Calculated properties

formula	symmetry	functional	remark	E_mix (ref. CoRh₂S₄ and CoRh₂Se₄, both Fd3̄m) [meV per atom]
CoRh₂Se₂S₂	Imma	BEEF-vdW	doubtful: it includes the strain energy of another functional's geometry	12.17